First-principles data

[TASK on r2SCAN geometries] cerium-doped cubic-phase SrTiO3 (Pm-3m) (Ce on 3.7% of Ti sites, 6.2×10²⁰ Ce atoms per cm³), periodic array of neutral dopants, at the undoped r2SCAN lattice, no spin-orbit coupling (remark: not checked against measurements; forms that distort the whole host were lower): mean energy of the Ce f level in the conduction band (above the valence band edge) = 3.68 eV, bottom of the Ce f level in the conduction band (above the valence band edge) = 3.25 eV, top of the Ce f level in the conduction band (above the valence band edge) = 4.29 eV, filling of the Ce f level in the conduction band = 0.0 %, share on Ce of the Ce f level in the conduction band = 61 %